NiCrO4 (Cmcm, #63), (011)-oriented surface by r2SCAN meta-GGA → surface energy 0.61 J/m2
FeB-type YCu, (201)-oriented surface by r2SCAN meta-GGA → surface energy 1.28 J/m2
Fe2Co5Ge (Pbam, #55), (120)-oriented surface by r2SCAN meta-GGA → surface energy 2.25 J/m2
LuAg16In7B8S32 (I-4, #82), (101)-oriented surface by r2SCAN meta-GGA → surface energy 0.31 J/m2
Sc2Ni2Sn (P4/mbm, #127), (211)-oriented surface, no spin by r2SCAN meta-GGA → surface energy 1.42 J/m2
Th5CSb3 (P6_3/mcm, #193), (10-10)-oriented surface by r2SCAN meta-GGA → surface energy 0.97 J/m2
Fe4CoAl2 (R-3m, #166), (11-20)-oriented surface by r2SCAN meta-GGA → surface energy 2.15 J/m2
LiAlS2 (I-42d), (211) surface by r2SCAN meta-GGA → surface energy 0.80 J/m2
Fe15Pt40Bi (P1, #1), (010)-oriented surface by r2SCAN meta-GGA → surface energy 1.78 J/m2
LaCuW2O8 (P-1, #2), (10-1)-oriented surface by r2SCAN meta-GGA → surface energy 0.53 J/m2
Gd3AlO (Pm-3m, #221), (111)-oriented surface by r2SCAN+rVV10 → surface energy 1.32 J/m2
ordered Cd0.5Zn0.5SnAs2 (I-4, #82), (001)-oriented surface by r2SCAN meta-GGA → surface energy 0.68 J/m2
CaNi4Sn2 (I4/mcm), (100) surface, no spin by r2SCAN meta-GGA → surface energy 1.21 J/m2
Ti2V2C3 (C2/m, #12), (201)-oriented surface by r2SCAN+rVV10 → surface energy 2.81 J/m2
Gd2W2O9 (P2_1/c, #14), (011)-oriented surface by r2SCAN+U → surface energy 0.97 J/m2
Tl3ZnCl5 (I4/mcm), (110) surface by r2SCAN meta-GGA → surface energy 0.17 J/m2
In2SnTe (P4/nmm), (210) surface by r2SCAN meta-GGA (remark: perhaps lowered by a distortion) → surface energy 0.22 J/m2
ZrAu (P4/mmm, #123), (110)-oriented surface by r2SCAN meta-GGA → surface energy 1.43 J/m2
Hf2TiSi2 (P4/mbm, #127), (110)-oriented surface by r2SCAN meta-GGA → surface energy 2.46 J/m2
KYbSe2 (R-3m, #166), (10-14)-oriented surface by r2SCAN+rVV10 → surface energy 0.48 J/m2
MgGa2SiN4 (Pmn2_1, #31), (120)-oriented surface by GGA-PBEsol → surface energy 1.84 J/m2
CaIrSi3 (I4mm, #107), (112)-oriented surface by r2SCAN meta-GGA → surface energy 1.25 J/m2
Hg7In32MoSe24 (P1, #1), (100)-oriented surface by r2SCAN+rVV10 → surface energy 0.43 J/m2
CuInSiS4 (I-4), (100) surface by r2SCAN meta-GGA → surface energy 0.47 J/m2
Fe3Sn4 (C2/m, #12), (100)-oriented surface by RPBE → surface energy 0.88 J/m2
BaHoAgS3 (C2/m, #12), (100)-oriented surface by r2SCAN+rVV10 → surface energy 0.59 J/m2
pyrochlore La2Hf2O7 (Fd-3m), (111) surface by r2SCAN+rVV10 → surface energy 1.38 J/m2
InTe (Fm-3m), (311) surface by RPBE (remark: perhaps lowered by a distortion) → surface energy 0.11 J/m2
Y4Zn3In (R-3m, #166), (11-20)-oriented surface by r2SCAN meta-GGA → surface energy 1.12 J/m2
CaPbAl4O8 (P21), (100) surface by r2SCAN meta-GGA → surface energy 0.67 J/m2
Ag2MgSiS4 (Pc, #7), (230)-oriented surface by r2SCAN meta-GGA (remark: perhaps lowered by a distortion) → surface energy 0.41 J/m2
Ti3MoB4 (Pm, #6), (012)-oriented surface by r2SCAN meta-GGA → surface energy 3.08 J/m2